Formula & Functional & Electronic contribution to the relative permittivity at the HSE06 level \\
\hline
kutnahorite (CaMnC2O6) & HSE06, on the structure from r²SCAN+U & 2.78 \\